| Formula | Space group | Method | AMSET best-axis power factor S²σ at optimal hole doping at 900 K [μW/(cm K²)] | AMSET electrical conductivity at 900 K for a hole concentration of 10¹⁹ cm⁻³ [S/cm] | Hole drift mobility μ computed using AMSET at a carrier density of 10¹⁹ cm⁻³ and 900 K [cm²/(V s)] |
|---|---|---|---|---|---|
| AsMg2P3Si2 | No. 5 | AMSET without the carriers' screening of phonons (r2SCAN's bands fitted to HSE06's, with spin-orbit coupling) | 17.5 | 14 | 8 |